Computed values

SevenNet-0 (machine-learned potential) predicts that Sb2POF [P4/nmm] has an atomic volume of 17.8 A^3/atom.
r²SCAN gives KScAg4O4 [I-4m2] (at 20 GPa) an atomic volume of 12.9 A^3/atom.